Compound, Symmetry, Functional, Remark, Lowest zone-center optical phonon frequency (negative if imaginary) [cm^-1]
Cs2NiPo2, "Immm, no. 71", DFT (PBEsol), -, 30.60
YSc2Pd4Zn, "R-3m, no. 166", PET-OMAD-S (machine-learned potential), -, 52.87
Hf4AuZnN2, "P-6m2, no. 187", DFT (PBEsol), -, 44.87
FePtCu2, "P4mm, no. 99", MACE-MPA-0 (machine-learned potential), -, 94.52
Cd2HgSSe2, "I-4m2, no. 119", DFT (PBEsol), -, 25.54
ScPd3Au3, "R-3, no. 148", DFT (PBEsol), -, 68.21
VPd6Cu5, Cmmm, PET-OMat-S (machine-learned potential), -, 89.33
Ba2Ag3In6, P-62m, PET-OMAD-S (machine-learned potential), -, 43.82
MnAs2F12, P-1, rVV10, -, 68.43
Hg3Zn2Se2Te3, "Cm, no. 8", DFT (PBEsol), -, 21.06
MgYPt2, P4/mmm, r2SCAN meta-GGA, doubtful: it relaxed to a cell whose proportions differ from the given one's by over 8%, 81.65
Hf6Zn7, "R-3m, no. 166", DFT (PBEsol), -, 63.77
Zr2PS2, R-3m, BEEF-vdW, -, 94.45
ZrTaCSn, P-3m1, DFT (PBEsol), -, 66.37
FeCo2Pt5Ni2, "P4/mmm, no. 123", SevenNet-l3i5 (machine-learned potential), -, 47.33
Nb4CoAs, "P4/mcc, no. 124", DFT (PBEsol), -, 109.6
CdHg2Zn2Se5, "Imm2, no. 44", PET-OMAD-S (machine-learned potential), -, 16.11
V3CoNi2, P4/mmm, DFT (PBEsol), -, 115.2
Sc2MoGa5, "I4mm, no. 107", DFT (PBEsol), -, 68.23
Ag3BrI2, "Imm2, no. 44", DFT (PBEsol), -, 23.02
Hf3NbC2Si2, "P3m1, no. 156", DFT (PBEsol), -, 72.40
TaWMo4, "Cmmm, no. 65", EAM (force field), -, 133.3
In2SnTeO8, "Cmmm, no. 65", MACE-MPA-0 (machine-learned potential), -, 97.59
Rh2In9, "P21/c, no. 14", DFT (PBEsol), -, 23.94
Ti2NbC, C2/m, PET-OMat-S (machine-learned potential), -, 59.25
ordered Mg0.2Cd0.8Se, "I-4, no. 82", DFT (PBEsol), -, 46.75
CaMnNiP2, "I-4m2, no. 119", r2SCAN meta-GGA, doubtful: it relaxed to a cell whose proportions differ from the given one's by over 8%, 148.4
Ta3W2C5, "Immm, no. 71", DFT (PBEsol), -, 58.08
Fe4Ni5, "Immm, no. 71", MACE-MPA-0 (machine-learned potential), -, -65.03
Ti5Co7, P-3m1, MEAM (force field), -, 97.51
LaFeCN, "P4/nmm, no. 129", DFT (PBEsol), -, 113.5
MgAg2TiSe4, "I-4, no. 82", DFT (PBEsol), -, 22.76